Calculated properties

crystal & space group & system & functional & remark & result \\
\hline
Zn₃Rh₂La & P6/mmm & neutral rhodium on the zinc site, 36-atom simulation cell & r²SCAN+SOC & - & density of states within about 0.4 eV of the Fermi level 0.530 states/eV per atom \\
body-centered cubic Au & - & substitutional aluminum dopant, on 1 of 32 sublattice sites & optPBE-vdW & - & density of states within about 0.4 eV of the Fermi level 0.300 states/eV per atom \\
In₇Pt₃ & Im3̄m & titanium replacing indium (4-fold site), on 1 of 28 sublattice sites & DFT-r2SCAN & - & density of states within about 0.4 eV of the Fermi level 0.326 states/eV per atom \\
TiTa₃C₃Si & Cm & neutral titanium on the tantalum site (site 3 of 3), 24-atom simulation cell & OFR2 & - & density of states within about 0.4 eV of the Fermi level 0.319 states/eV per atom \\
Ca2MgZn4Ge3 & P-4m2 & neutral Mg-on-Ca antisite, 30-atom cell & r²SCAN+D3(BJ) & - & density of states within about 0.4 eV of the Fermi level 0.197 states/eV per atom \\
Bi₄As₃ & R3̄m & magnesium replacing bismuth (3-fold site), on 1 of 16 sublattice sites & DFT-PBEsol & doubtful & density of states within about 0.4 eV of the Fermi level 0.477 states/eV per atom \\
alpha-MoFeO₄ & C2/m & bismuth replacing iron (site 1 of 2), on 1 of 4 sublattice sites & DFT (LDA) & - & density of states within about 0.4 eV of the Fermi level 0.413 states/eV per atom; spin polarisation near the Fermi level -91.36 %; net spin moment of the cell 11 μB; largest spin moment on one atom 3.537 μB \\
ZrIrGa5 & P4/mmm & Hf substituting for Zr, 1 in 4 & DFT-HSE06 & - & density of states within about 0.4 eV of the Fermi level 0.301 states/eV per atom \\
Sr2TiAlO6 & Fm-3m & neutral Sr vacancy, 40-atom cell & r²SCAN+rVV10 & - & density of states within about 0.4 eV of the Fermi level 0.627 states/eV per atom \\
Ir₃Ca₅S₁₂ & P6̄2m & - & DFT-PBEsol & - & density of states within about 0.4 eV of the Fermi level 0.598 states/eV per atom; shear modulus (Hill average) 21.22 GPa; Young's modulus (Hill average) 57.38 GPa; elastic constant C11 74.49 GPa; elastic constant C12 51.73 GPa; elastic constant C13 50.33 GPa \\
CsCl-type RuSi & Pm-3m & Pb substituting for Si, 1 in 16 & rev-vdW-DF2 & - & density of states within about 0.4 eV of the Fermi level 0.210 states/eV per atom \\
Sc₈C₃NS₃ & R3̄m & indium replacing scandium (6-fold site), on 1 of 16 sublattice sites & DFT-HSE06 & - & density of states within about 0.4 eV of the Fermi level 0.217 states/eV per atom \\
Ta₃ZrC₄ & R3̄m & neutral missing tantalum atom (site 2 of 2), 32-atom simulation cell & LAK & - & density of states within about 0.4 eV of the Fermi level 0.223 states/eV per atom \\
Y₃Si & Pnma & neutral missing yttrium atom (3-fold site), 32-atom simulation cell & r²SCAN+rVV10 & - & density of states within about 0.4 eV of the Fermi level 1.090 states/eV per atom \\
Sc₅Si₂Sb & Fmmm & neutral missing scandium atom (4-fold site), 32-atom simulation cell & DFT-PBEsol & - & density of states within about 0.4 eV of the Fermi level 1.112 states/eV per atom \\
Ga₂Ni₅Co & I4/mmm & - & SCAN & - & density of states within about 0.4 eV of the Fermi level 0.704 states/eV per atom; spin polarisation near the Fermi level -60.61 %; largest spin moment on one atom 1.728 μB \\
Hf2Co5B4 & Fmmm & Ru substituting for Co (site 1 of 3), 1 in 15 & DFT-PBEsol & - & density of states within about 0.4 eV of the Fermi level 0.524 states/eV per atom \\
Y₃Sb & P1 & neutral hydrogen interstitial, 32-atom simulation cell & DFT (LDA) & - & density of states within about 0.4 eV of the Fermi level 1.299 states/eV per atom \\
Pd₂PtHfTe₈ & P3m1 & neutral missing tellurium atom (site 1 of 8), 36-atom simulation cell & DFT-r2SCAN & - & density of states within about 0.4 eV of the Fermi level 0.379 states/eV per atom \\
Y₄SbAsSe₂ & P2/m & - & DFT-r2SCAN & - & density of states within about 0.4 eV of the Fermi level 0.336 states/eV per atom \\
VZr₂Si₂ & P4/mbm & neutral vanadium on the silicon site, 30-atom simulation cell & DFT-PBEsol & - & density of states within about 0.4 eV of the Fermi level 0.778 states/eV per atom \\
Y4BiTe3 & Cmmm & neutral Bi vacancy, 32-atom cell & DFT-PBEsol & - & density of states within about 0.4 eV of the Fermi level 0.558 states/eV per atom \\
AuPdV & C2/c & - & WC & - & density of states within about 0.4 eV of the Fermi level 0.799 states/eV per atom \\
CuPt₅P & P4/mmm & - & DFT (LDA) & - & density of states within about 0.4 eV of the Fermi level 0.743 states/eV per atom \\
SnHfS₂ & R3̄m & neutral missing sulfur atom, 36-atom simulation cell & DFT-HSE06 & - & density of states within about 0.4 eV of the Fermi level 0.398 states/eV per atom \\
AlRu₆Zr₅ & C2/m & hafnium replacing zirconium (site 3 of 3), on 1 of 10 sublattice sites & vdW-DF3-opt2 & - & density of states within about 0.4 eV of the Fermi level 0.299 states/eV per atom \\
GaCuMg₄ & I422 & indium replacing magnesium, on 1 of 16 sublattice sites & DFT-PBEsol & - & density of states within about 0.4 eV of the Fermi level 0.375 states/eV per atom \\
Al₂Mn₂YC & P4/mmm & neutral manganese on the aluminum site, 24-atom simulation cell & DFT-r2SCAN & - & density of states within about 0.4 eV of the Fermi level 0.450 states/eV per atom; spin polarisation near the Fermi level -18.42 %; net spin moment of the cell 14.35 μB; largest spin moment on one atom 3.675 μB \\
Rh₄RuV₃ & Amm2 & titanium replacing vanadium (site 1 of 3), on 1 of 12 sublattice sites & HISS & doubtful: the cells may be in different spin or electronic states, so their differences needn't come from the stated change & density of states within about 0.4 eV of the Fermi level 0.357 states/eV per atom; net spin moment of the cell 13.16 μB \\
L12 Ru₃Nb & - & - & DFT-HSE06 & - & density of states within about 0.4 eV of the Fermi level 0.891 states/eV per atom \\
ScYSb₂ & P3̄m1 & - & r²SCAN+SOC & doubtful & density of states within about 0.4 eV of the Fermi level 0.188 states/eV per atom \\
Sn₂TaZrSe₈ & P2/m & neutral zirconium self-interstitial, 36-atom simulation cell & rVV10 & - & density of states within about 0.4 eV of the Fermi level 0.335 states/eV per atom \\